Formula & Space group & Method & Result \\
\hline
Sr4Zn3Ge & Pmm2 & r2SCAN meta-GGA & ratio of the second-greatest to the greatest of the three principal plasma energies 0.84; share of sunlight that a flat surface absorbs 45 %; transmittance of daylight through a film 200 nm thick 0.00 %; plasmonic quality −ε1/ε2 at 555 nm 0.25; reflectance at 555 nm 45 %; contrast of the reflectance between polarisations at 555 nm 22 points \\
Sc2Te & Pnma & r²SCAN+rVV10 & ratio of the second-greatest to the greatest of the three principal plasma energies 0.53; share of sunlight that a flat surface absorbs 54 % \\
Th2Rh2Hg & P4/mbm & r2SCAN meta-GGA & ratio of the second-greatest to the greatest of the three principal plasma energies 0.88; share of sunlight that a flat surface absorbs 39 %; transmittance of daylight through a film 10 nm thick 22 %; plasmonic quality −ε1/ε2 at 633 nm 0.21; reflectance at 633 nm 62 %; contrast of the reflectance between polarisations at 633 nm 2 points \\
BaIn2Ge2 & P-3m1 & r2SCAN meta-GGA & ratio of the second-greatest to the greatest of the three principal plasma energies 1; share of sunlight that a flat surface absorbs 52 %; transmittance of daylight through a film 200 nm thick 0.00 %; plasmonic quality −ε1/ε2 at 555 nm 0.00; reflectance at 555 nm 46 %; contrast of the reflectance between polarisations at 555 nm 6 points \\